DFT results

- LaNi₂Ge₂ (space group I4/mmm, tetragonal), uniaxial strain ε = +1% along [001]: r2SCAN meta-GGA DOS near E_F (about ±0.2 eV) 0.762 states/eV per atom, energy difference ΔE with respect to the unstrained lattice 0.575 meV atom⁻¹, uniaxial tensile stress (negative in compression) 0.888 GPa
- Ta₂TiSi₆ (space group C222, orthorhombic): LAK DOS near E_F (about ±0.2 eV) 0.213 states/eV per atom
- neodymium dioxide (NdO₂) (space group Fm3̄m, cubic), under an applied pressure of 4 GPa: rSCAN DOS near E_F (about ±0.2 eV) 1.739 states/eV per atom, ⟨v_F⟩ 0.894 10⁵ m/s, spin polarization near the Fermi level 99.93 %, highest spin moment of any atom 2.205 μ_B
- Ga₂S₂Se (space group P3̄m1, trigonal), lattice fixed to that of Al₂S₂Se: r2SCAN+D3(BJ)-ATM DOS near E_F (about ±0.2 eV) 0.147 states/eV per atom
- B11 TiAg: DFT (PBEsol) DOS near E_F (about ±0.2 eV) 0.579 states/eV per atom, ⟨v_F⟩ 3.849 10⁵ m/s
- MoTiN₂ (space group P4/mmm, tetragonal): DFT (PBEsol) DOS near E_F (about ±0.2 eV) 0.571 states/eV per atom, ⟨v_F⟩ 5.614 10⁵ m/s
- Cu₂CdSiO₄ (space group P3̄m1, trigonal): DFT (PBEsol) DOS near E_F (about ±0.2 eV) 0.416 states/eV per atom
- Fe₃CoMn₃ (space group Cm, monoclinic), -1% isotropic strain within the (100) plane: r2SCAN meta-GGA (remark: doubtful) DOS near E_F (about ±0.2 eV) 1.438 states/eV per atom, energy difference ΔE with respect to the unstrained lattice 2.921 meV atom⁻¹, mean in-plane normal stress in the tension-positive convention -4.746 GPa
- CrFeBSb (space group Pmn2₁, orthorhombic): PBE+D2 DOS near E_F (about ±0.2 eV) 0.558 states/eV per atom, spin polarization near the Fermi level 7.92 %, highest spin moment of any atom 1.954 μ_B
- Hf₃W₃Zn₄ (space group Amm2, orthorhombic): DFT-LDA DOS near E_F (about ±0.2 eV) 0.947 states/eV per atom
- IrAl₂ (space group P4/mmm, tetragonal), uniaxial strain ε = +1% along [110]: revTPSS DOS near E_F (about ±0.2 eV) 0.331 states/eV per atom, ⟨v_F⟩ 8.270 10⁵ m/s
- ZrTaC₂ (space group Pmm2, orthorhombic), +1% isotropic strain within the (010) plane: WC DOS near E_F (about ±0.2 eV) 0.699 states/eV per atom, ⟨v_F⟩ 3.069 10⁵ m/s
- CrTaNbC3 (space group I4mm): DFT-LDA DOS near E_F (about ±0.2 eV) 0.521 states/eV per atom, spin polarization near the Fermi level 23.75 %, highest spin moment of any atom 1.521 μ_B
- C54 TiSi2 (space group Fddd): DFT-LDA DOS near E_F (about ±0.2 eV) 0.366 states/eV per atom
- Pt3Se4S2 (space group R3), +2% biaxial strain in the (0001) plane, other dimensions held: PBE+D3(BJ) (remark: doubtful) DOS near E_F (about ±0.2 eV) 0.174 states/eV per atom
- TiMoRuCo (space group Pmmm, orthorhombic), lattice fixed to that of WMoRuCo: DFT (PBEsol) DOS near E_F (about ±0.2 eV) 1.286 states/eV per atom, ⟨v_F⟩ 3.780 10⁵ m/s, highest spin moment of any atom 0.001 μ_B